First-principles data

| Crystal | Space group | Theory | Cell volume per atom [A^3/atom] |
|---|---|---|---|
| TeOI₂ | Pmmn, No. 59 | r2SCAN+D3(BJ) | 33 |